Calculated properties

| formula | case | method | remark | shortest bond from adsorbate N to surface Mo [Å] | N-N bond length within the adsorbate [Å] | N-O bond length within the adsorbate [Å] |
|---|---|---|---|---|---|---|
| N2O adsorbed on Mo(110) precovered with 1.1 PhMe per nm² | 1.75 nm² of surface per periodic cell | rev-vdW-DF2 | an adsorbed state may be short-lived; it may split as it lands | 2.09 | 1.47 | 1.24 |